Task: estimate the rev-vdW-DF2 result for cleavage of C2H2* into CHC* and H* on CsCl-structured RuSi(110) with Ru/Si termination and 14.4 preadsorbed Si per nm² (A = 0.97 nm²) (remark: this method missed its lab check on clean surfaces' barriers; an adsorbed state may be short-lived; the surface itself rearranges; the barrier may be too high, as the path starts above the reactants' lowest state; the barrier may be too low, as DFT didn't follow the whole path).
Answer: Ea,rev (from separately adsorbed products) 1.08 eV